Calculated properties

According to ωB97M-V//ωB97X-D3(BJ), the reaction BCl(NH2)2(g) + e⁻ → BCl(NH2)⁺(g) + NH2⁻(g) + e⁻ (remark: not checked against measurements) has a thermochemical reaction threshold ΔE(0 K) of 11.60 eV.
According to r2SCAN-D4//ωB97X-D3(BJ), the gas-phase dissociative electron attachment e⁻ + TaF3(OH) → TaF2(OH)⁻ + F (remark: not checked against measurements) has a thermochemical reaction threshold ΔE(0 K) of 5.47 eV.
At the PBE0-D3(BJ)//ωB97X-D3(BJ) level, the gas-phase dissociative ionization e⁻ + 4-MeC6H4NH2 → C7H7 (SMILES Cc1cc[c]cc1) + NH2⁺ + 2 e⁻ (parent molecule: 4-methylaniline) shows a thermochemical reaction threshold ΔE(0 K) of 15.51 eV.
According to B2GP-PLYP-D3(BJ)//ωB97X-D3(BJ), the gas-phase electron-impact dissociative ionization e + C2F3I → CF2CI⁺ + F + 2e (parent molecule: trifluoroiodoethylene) (remark: this method's mean absolute error is over its lab check's limit) has a thermochemical reaction threshold ΔE(0 K) of 13.62 eV.
According to r2SCAN-D4//ωB97X-D3(BJ), the appearance of Br⁺ from gaseous NiClBr under electron impact (co-products: NiCl + 2 e⁻) (remark: not checked against measurements) has a thermochemical reaction threshold ΔE(0 K) of 15.58 eV.
At the B2GP-PLYP-D3(BJ)//ωB97X-D3(BJ) level, the GeH⁻ + Cl dissociation channel of electron attachment to an isolated GeHCl molecule (remark: not checked against measurements) shows a thermochemical reaction threshold ΔE(0 K) of 2.92 eV.
According to r2SCAN-D4//ωB97X-D3(BJ), the MoO2H⁻ + H dissociation channel of electron attachment to an isolated MoO2H2 molecule (remark: not checked against measurements) has a thermochemical reaction threshold ΔE(0 K) of 0.86 eV.
At the ωB97M-V//ωB97X-D3(BJ) level, the gas-phase dissociative ionization e⁻ + AlH2(PH3) → AlH(PH3)⁺ + H + 2 e⁻ (remark: not checked against measurements) shows a thermochemical reaction threshold ΔE(0 K) of 9.26 eV.
At the PBE0-D3(BJ)//ωB97X-D3(BJ) level, the gas-phase dissociative ionization e⁻ + AlCl(OtBu) → AlCl⁺ + OtBu + 2 e⁻ (remark: not checked against measurements) shows a thermochemical reaction threshold ΔE(0 K) of 12.01 eV.
According to r2SCAN-D4//ωB97X-D3(BJ), the gas-phase ion-pair formation e⁻ + WPhCl5 → WPhCl4⁺ + Cl⁻ + e⁻ (remark: not checked against measurements) has a thermochemical reaction threshold ΔE(0 K) of 6.11 eV.
According to r2SCAN-D4//ωB97X-D3(BJ), the gas-phase dissociative ionization e⁻ + Si(nPr)F3 → SiF3 + nPr⁺ (rearranged) + 2 e⁻ (remark: not checked against measurements) has a thermochemical reaction threshold ΔE(0 K) of 11.11 eV.
According to r2SCAN-D4//ωB97X-D3(BJ), the gas-phase dissociative ionization e⁻ + TaCl4(OMe) → TaCl3(OMe) + Cl⁺ + 2 e⁻ (remark: not checked against measurements) has a thermochemical reaction threshold ΔE(0 K) of 17.06 eV.
According to PBE0-D3(BJ)//ωB97X-D3(BJ), the BCl2⁻ + BCl2 channel of DEA to gaseous B2Cl4 (parent molecule: diboron tetrachloride) (remark: not checked against measurements) has a thermochemical reaction threshold ΔE(0 K) of 3.01 eV.
At the CCSD(T)//ωB97X-D3(BJ) level, the gas-phase electron-impact dissociative ionization e + AlH(SH) → Al(SH)⁺ + H + 2e (remark: not checked against measurements) shows a thermochemical reaction threshold ΔE(0 K) of 10.36 eV.
At the PBE0-D3(BJ)//ωB97X-D3(BJ) level, the gas-phase ion-pair formation e⁻ + IrH2F2 → IrHF2⁺ + H⁻ + e⁻ (remark: not checked against measurements) shows a thermochemical reaction threshold ΔE(0 K) of 12.20 eV.
According to CCSD(T)//ωB97X-D3(BJ), the gas-phase dissociative electron attachment e⁻ + Ga(NEt2) → Ga + NEt2⁻ (remark: not checked against measurements) has a thermochemical reaction threshold ΔE(0 K) of 2.44 eV.
According to CCSD(T)//ωB97X-D3(BJ), the reaction As(NH2)3(g) + e⁻ → As(NH2)2⁺(g) + NH2⁻(g) + e⁻ (remark: not checked against measurements) has a thermochemical reaction threshold ΔE(0 K) of 8.66 eV.
At the ωB97M-V//ωB97X-D3(BJ) level, the gas-phase dissociative ionization e⁻ + IrCp(CO)2 → Ir(CO)2⁺ + Cp + 2 e⁻ (remark: not checked against measurements; a ground state's spin is unsure) shows a thermochemical reaction threshold ΔE(0 K) of 12.50 eV.
According to CCSD(T)//ωB97X-D3(BJ), the process AsN(g) + e⁻ → As⁺(g) + N(g) + 2e⁻ (parent molecule: arsenic mononitride) (remark: an atom's spin-orbit lowering may be too small) has a thermochemical reaction threshold ΔE(0 K) of 14.55 eV.
According to ωB97M-V//ωB97X-D3(BJ), gas-phase CO⁺ formation via e⁻ + InCl3(CO) → InCl3 + CO⁺ + 2e⁻ (remark: not checked against measurements) has a thermochemical reaction threshold ΔE(0 K) of 14.55 eV.
According to PBE0-D3(BJ)//ωB97X-D3(BJ), the gas-phase dissociative ionization e⁻ + Al(NCO) → Al⁺ + NCO + 2 e⁻ (remark: not checked against measurements) has a thermochemical reaction threshold ΔE(0 K) of 11.27 eV.
According to r2SCAN-D4//ωB97X-D3(BJ), the gas-phase dissociative ionization e⁻ + Ru(C6H6)(cod) → Ru(cod) + C6H6⁺ + 2 e⁻ (cod: 1,5-cyclooctadiene) (remark: not checked against measurements) has a thermochemical reaction threshold ΔE(0 K) of 11.46 eV.
According to B2GP-PLYP-D3(BJ)//ωB97X-D3(BJ), the gas-phase ion-pair formation e⁻ + Ni(MeCp)2 → Ni(MeCp)⁺ + MeCp⁻ + e⁻ (remark: not checked against measurements; a ground state's spin is unsure) has a thermochemical reaction threshold ΔE(0 K) of 8.60 eV.
According to PBE0-D3(BJ)//ωB97X-D3(BJ), the gas-phase dissociative ionization e⁻ + Sb(OEt)2 → Sb(OEt) + OEt⁺ (rearranged) + 2 e⁻ (remark: not checked against measurements) has a thermochemical reaction threshold ΔE(0 K) of 9.08 eV.
At the PBE0-D3(BJ)//ωB97X-D3(BJ) level, the gas-phase ion-pair formation e⁻ + SiH2(SiMe3) → SiH2⁻ + SiMe3⁺ + e⁻ (remark: not checked against measurements) shows a thermochemical reaction threshold ΔE(0 K) of 7.71 eV.
According to PBE0-D3(BJ)//ωB97X-D3(BJ), the gas-phase dissociative ionization e⁻ + Ti(NMe2)3 → Ti(NMe2)2⁺ + NMe2 + 2 e⁻ (remark: not checked against measurements) has a thermochemical reaction threshold ΔE(0 K) of 9.16 eV.
According to CCSD(T)//ωB97X-D3(BJ), gas-phase CF3⁺ formation via e⁻ + ZnH(CF3) → ZnH + CF3⁺ + 2e⁻ (remark: not checked against measurements) has a thermochemical reaction threshold ΔE(0 K) of 12.36 eV.
According to r2SCAN-D4//ωB97X-D3(BJ), the gas-phase dissociative electron attachment e⁻ + Hf(vinyl)Cl3 → HfCl3⁻ + C2H3 (remark: not checked against measurements) has a thermochemical reaction threshold ΔE(0 K) of 2.43 eV.
According to CCSD(T)//ωB97X-D3(BJ), the gas-phase dissociative electron attachment e⁻ + SiCpCl2 → SiCpCl⁻ (rearranged) + Cl (remark: not checked against measurements) has a thermochemical reaction threshold ΔE(0 K) of 2.00 eV.
At the r2SCAN-D4//ωB97X-D3(BJ) level, gas-phase negative ion formation via e⁻ + SnOI2 → SnOI + I⁻ (remark: not checked against measurements) shows a thermochemical reaction threshold ΔE(0 K) of -1.18 eV.
According to PBE0-D3(BJ)//ωB97X-D3(BJ), the gas-phase dissociative electron attachment e⁻ + InMe2(tBu) → InMe(tBu) + CH3⁻ (remark: not checked against measurements) has a thermochemical reaction threshold ΔE(0 K) of 2.59 eV.
According to ωB97M-V//ωB97X-D3(BJ), the gas-phase dissociative electron attachment e⁻ + Hf(EtCp)(NMe2)2 → Hf(NMe2)2 + EtCp⁻ (remark: not checked against measurements) has a thermochemical reaction threshold ΔE(0 K) of 2.51 eV.